Calculated properties

## Si(110) covered with hydrogen except at the reacting site, band of the Si-H stretch of SiH bonded to three Si (2 modes per cell) at the reacting site after the step Cl* + H* → HCl(g) (at two bonded surface atoms (Si-Cl and Si-H)), 1.3 nm² cell
rev-vdW-DF2 results
remark: not checked against measurements; the product may have lower forms
infrared intensity (per cell, field normal to the surface): 20 km/mol